Calculated properties

According to HSE06, NH4Co(HCO2)Cl2 (space group C2/c) has a largest sphere-integrated Co moment magnitude of 2.60 μB.
According to HSE06, FeAlF5 (space group Immm) has a largest sphere-integrated Fe moment magnitude of 3.43 μB.